Simulation summary

Formula & Space group & Method & Result \\
\hline
B4 H1 K2 N5 & Pnma & r²SCAN & atomic volume 13.8 Å³ per atom \\
Ba1 Si1 Zn1 & P$\bar{6}$m2 & r²SCAN & magnetization M 0.00 μ_B/atom \\